Computed values

monoclinic FeMnGe₂ (space group #4), double counting: fixed, kelvin: 600 by PBEsol+DMFT at 600 K with a fixed double counting, paramagnetic => DMFT bandgap E_g in the PM phase 0.0 eV, long-time local moment from DMFT 2.1 μ_B, instantaneous local moment from dynamical mean-field theory 2.70 μ_B
cubic Fe₇As (space group #229), double counting: fixed, kelvin: 1200 by PBEsol+DMFT at 1200 K with a fixed double counting, paramagnetic => DMFT bandgap E_g in the PM phase 0.0 eV, largest long-lived local moment along one axis in paramagnetic DMFT 2.3 μ_B, largest single-axis instantaneous local moment from dynamical mean-field theory 2.60 μ_B
rutile VO₂, double counting: following, kelvin: 600 by PBEsol+DMFT at 600 K, paramagnetic => DMFT bandgap E_g in the PM phase 0.0 eV, DMFT mass renormalization 2.1, Sommerfeld constant per formula unit calculated within DMFT 21.7 mJ/(mol K²), largest long-lived local moment along one axis in paramagnetic DMFT 0.7 μ_B, largest single-axis instantaneous local moment from dynamical mean-field theory 1.57 μ_B; vs expt.: VO2 (monoclinic M1, P21/c): optical gap 0.6 eV (insulating phase)
rhombohedral FeBiSr₂O₆ (space group #155), double counting: following, kelvin: 600 by PBEsol+DMFT at 600 K, paramagnetic => DMFT bandgap E_g in the PM phase 0.0 eV, largest long-lived local moment along one axis in paramagnetic DMFT 4.5 μ_B, largest single-axis instantaneous local moment from dynamical mean-field theory 4.57 μ_B
orthorhombic MnVTi (space group #74), double counting: fixed, kelvin: 600 by PBEsol+DMFT at 600 K with a fixed double counting, paramagnetic => DMFT bandgap E_g in the PM phase 0.0 eV, DMFT mass renormalization 1.2, Sommerfeld constant per formula unit calculated within DMFT 5.0 mJ/(mol K²), largest long-lived local moment along one axis in paramagnetic DMFT 0.1 μ_B, largest single-axis instantaneous local moment from dynamical mean-field theory 1.98 μ_B
CuCrF6 (space group R-3), double counting: following, kelvin: 600 by PBEsol+DMFT at 600 K, paramagnetic => DMFT bandgap E_g in the PM phase 3.6 eV, largest long-lived local moment along one axis in paramagnetic DMFT 2.9 μ_B, largest single-axis instantaneous local moment from dynamical mean-field theory 3.05 μ_B